Simulation summary

[PET-OMat-S (machine-learned potential)] BeCuAgGeSe4 [I-4]: shear modulus (Hill average) = 23.99 GPa, Young's modulus (Hill average) = 63.25 GPa, highest zone-centre vibration of the computed cell = 455.8 cm⁻¹, energy of mixing from BeCu2GeSe4 and BeAg2GeSe4 in the I-42m structure = 12.42 meV/atom, Poisson's ratio (Hill average) = 0.318, longitudinal speed of sound in a polycrystal = 4.122 km/s